Simulation summary

Calculations on an O atom (bonded to 4 In at 2.02 to 2.33 Å) in a-In2O3 (pristine structure from quench run 5) with r²SCAN with semicore states (remark: such values missed their lab check; a learned potential made the glass; the sign means little, as η is near 1) yield a nuclear quadrupole coupling constant C_Q of ¹⁷O of -1.83 MHz.

With B3LYP-D4/C-PCM, we obtain for the fourth transition state in the aqueous cleavage of the Si-N bond of Si(NH2)(OH)2-N(SiH3)2 (a cluster model of silicon nitride) by OH⁻ with N(CH3)4⁺ (3 further explicit waters, etchant at 1 mol/L, its parts already together, associative path; at this point: Si-N breaks and H transfer) a Si–N distance to the leaving group of 2.559 Å and a magnitude of the imaginary vibrational frequency of 135 cm⁻¹.

Calculations on acid-promoted hydrolysis of the Ge–N linkage in GeF3-NHGe(OH)3, a molecular model of surface-oxidised germanium nitride, by H3O⁺ in the aqueous phase (3 additional explicit H₂O, etchant at 1 mol L⁻¹, associative reaction path) with LC-ωPBE-D3(BJ)/SMD//B3LYP-D4 (remark: this method missed its lab check; the change with temperature is unreliable; probably too high, as the hydronium must stay beside the bond) yield a log10 k (Eyring, per bond, k in s⁻¹, 80 °C, 1 M etchant) of 4.6 and a log10 k (Eyring, per bond, k in s⁻¹, 160 °C, 1 M etchant) of 5.3.

Calculations on the recoil ejection of Cl from the surface of (100)-oriented Si (2×1 reconstruction, starting termination of one H per dimer atom, subsequent HCl uptake of 5.1 nm⁻²) (outermost Cl coordinated to 1 Si of the surface, one run after a 4.585 eV kick straight out along the normal, lateral cell area 1.18 nm², 0 K) with r²SCAN molecular dynamics yield a Cl3Si exit angle relative to the normal as it clears the surface of 54 deg, a lateral kinetic energy of Cl3Si as it clears the surface of 0.13 eV, a kinetic energy of Cl3Si in its center-of-mass frame as it clears the surface of 0.91 eV, a total kinetic energy of the slab atoms at the moment the Cl3Si comes clear of 0.26 eV and a displacement of the most displaced slab atom as the departing Cl3Si clears the surface of 1.43 Å.